DFT results

## Zn$_{4}$Al$_{3}$ (space group P6$_{3}$/m, hexagonal), (0001) surface plane, d$_{slab}$ = 6.9 Å
HSE06 results
density of states within about 0.2 eV of the Fermi level: 0.415 states/eV per atom